First-principles data

We ran HSE06 ΔSCF on r2SCAN+rVV10 geometries on a surface Hf atom (bonded to 6 O, and to O of the adsorbate; 1.6 Å below the adsorbate-free surface's top heavy atom; one of 2 alike) beside the adsorbed product of the step O-MoO2Cl* + H2O → O-MoO2(OH)* + HCl (earlier: MoO2Cl2 binds at O-H and loses Cl as HCl) on OH-terminated m-HfO2(-111) (terminal OH: 2.3 nm⁻², bridging OH: 2.3 nm⁻²) (coverage = 0.76/nm2) (remark: its lab check passed, but had no case like this; the product may have lower forms; less sure for a transition metal in a compound) and found that its core-level Hf 4f7/2 binding-energy shift (relative to the substrate's own line) is 0.16 eV.